First-principles data

We ran r2SCAN meta-GGA on Hf2ON2 (P21/m) and found that its mean Bader charge (Hf) is 2.48 e, its mean Bader charge (O) is -1.31 e and its mean Bader charge (N) is -1.83 e.
We ran r²SCAN+rVV10 on C14H12N4 (P-1) and found that its mean Bader charge (C) is 0.26 e, its mean Bader charge (H) is 0.14 e and its mean Bader charge (N) is -1.33 e.
We ran r2SCAN meta-GGA on Ba2InAl (Amm2) and found that its mean Bader charge (Ba) is 1.09 e, its mean Bader charge (In) is -1.30 e and its mean Bader charge (Al) is -0.88 e.
When SrCrIn5 (P4/mmm) is calculated with r2SCAN meta-GGA, the mean Bader charge (Sr) is 1.25 e, the mean Bader charge (Cr) is 0.33 e and the mean Bader charge (In) is -0.32 e.